DFT results

| Formula | Space group | Theory | Volume [Å³/atom] |
|---|---|---|---|
| Nb4Sr3O12F2 | C2/c, #15 | DFT-r2SCAN | 14 |
| niobium diboride (NbB2) | C2/m, #12 | DFT-r2SCAN | 9 |